Computed values

When Pt4Ag in R-3m is calculated with r²SCAN+D3(BJ)-ATM (remark: doubtful: it includes the strain energy of another functional's geometry), the heat of formation is 0.0 eV per atom.